{"formula": "Pb₅S₄Se", "sg": "No. 87", "xc": "PET-OMat-S (machine-learned potential)", "C44 [GPa]": 14.52, "polycrystalline Poisson's ratio ν (Hill average)": 0.281, "polycrystalline longitudinal sound velocity [km/s]": 3.323, "transverse wave speed cT in a polycrystalline solid [km/s]": 1.834, "θD^el [K]": 201.1}
{"formula": "HfAgSi₂", "sg": "No. 129", "case": "lattice parameters set to HfCuSi₂ values", "xc": "HISS", "C44 [GPa]": 117.8, "polycrystalline Poisson's ratio ν (Hill average)": 0.270, "polycrystalline longitudinal sound velocity [km/s]": 6.014, "transverse wave speed cT in a polycrystalline solid [km/s]": 3.378, "θD^el [K]": 453.6}
{"formula": "Ag₁₂Sn₂BiP", "sg": "No. 139", "xc": "MACE-MPA-0 (machine-learned potential)", "C44 [GPa]": 20.91, "polycrystalline Poisson's ratio ν (Hill average)": 0.407, "polycrystalline longitudinal sound velocity [km/s]": 3.071, "transverse wave speed cT in a polycrystalline solid [km/s]": 1.217, "θD^el [K]": 152.8}
{"formula": "Sn₂Ge₂Pb₃", "sg": "No. 160", "xc": "PET-OMAD-S (machine-learned potential)", "C44 [GPa]": 12.06, "polycrystalline Poisson's ratio ν (Hill average)": 0.341, "polycrystalline longitudinal sound velocity [km/s]": 2.808, "transverse wave speed cT in a polycrystalline solid [km/s]": 1.379, "θD^el [K]": 142.6}
{"formula": "cobalt metal (Co)", "sg": "No. 166", "xc": "PET-OMat-S (machine-learned potential)", "C44 [GPa]": 82.20, "polycrystalline Poisson's ratio ν (Hill average)": 0.254, "polycrystalline longitudinal sound velocity [km/s]": 5.628, "transverse wave speed cT in a polycrystalline solid [km/s]": 3.230, "θD^el [K]": 482.8, "experiment": "Co (P63/mmc): Poisson's ratio = 0.3, longitudinal speed of sound = 5.73 km/s (298 K); Co (hcp, P63/mmc): transverse speed of sound = 3037 m/s (polycrystal); Co (phase not stated): Debye temperature = 445 K (low temperature limit)"}
{"formula": "Ti₃Mo₄", "sg": "No. 139", "xc": "PET-MAD-S 1.6 (machine-learned potential)", "C44 [GPa]": 29.85, "polycrystalline Poisson's ratio ν (Hill average)": 0.379, "polycrystalline longitudinal sound velocity [km/s]": 5.178, "transverse wave speed cT in a polycrystalline solid [km/s]": 2.283, "θD^el [K]": 305.0}
{"formula": "Mg₃SSe₂", "sg": "No. 156", "xc": "PET-OMAD-S (machine-learned potential)", "C44 [GPa]": 11.81, "polycrystalline Poisson's ratio ν (Hill average)": 0.379, "polycrystalline longitudinal sound velocity [km/s]": 4.727, "transverse wave speed cT in a polycrystalline solid [km/s]": 2.085, "θD^el [K]": 239.9}
{"formula": "NbCrP", "sg": "No. 189", "xc": "MACE-MPA-0 (machine-learned potential)", "C44 [GPa]": 139.6, "polycrystalline Poisson's ratio ν (Hill average)": 0.321, "polycrystalline longitudinal sound velocity [km/s]": 7.492, "transverse wave speed cT in a polycrystalline solid [km/s]": 3.851, "θD^el [K]": 542.2}
{"formula": "NbAuGa", "sg": "No. 194", "xc": "PET-MAD-S 1.6 (machine-learned potential)", "C44 [GPa]": 70.70, "polycrystalline Poisson's ratio ν (Hill average)": 0.330, "polycrystalline longitudinal sound velocity [km/s]": 4.700, "transverse wave speed cT in a polycrystalline solid [km/s]": 2.368, "θD^el [K]": 309.2}
{"formula": "K₂MnBr₄", "sg": "No. 139", "case": "lattice parameters set to Rb₂MnBr₄ values", "xc": "GGA-PBEsol", "C44 [GPa]": 5.68, "maximum spin magnetic moment on a single atom [μ_B]": 4.491, "polycrystalline Poisson's ratio ν (Hill average)": 0.272, "polycrystalline longitudinal sound velocity [km/s]": 2.739, "transverse wave speed cT in a polycrystalline solid [km/s]": 1.532, "θD^el [K]": 157.8}
{"formula": "BaPbSn₂O₆", "sg": "No. 123", "xc": "MACE-MPA-0 (machine-learned potential)", "C44 [GPa]": 77.47, "polycrystalline Poisson's ratio ν (Hill average)": 0.258, "polycrystalline longitudinal sound velocity [km/s]": 5.554, "transverse wave speed cT in a polycrystalline solid [km/s]": 3.171, "θD^el [K]": 431.9}
{"formula": "Cs₂Sc₂Bi₂S", "sg": "No. 139", "xc": "PET-MAD-S 1.6 (machine-learned potential)", "C44 [GPa]": 8.57, "polycrystalline Poisson's ratio ν (Hill average)": 0.191, "polycrystalline longitudinal sound velocity [km/s]": 2.782, "transverse wave speed cT in a polycrystalline solid [km/s]": 1.720, "θD^el [K]": 171.7}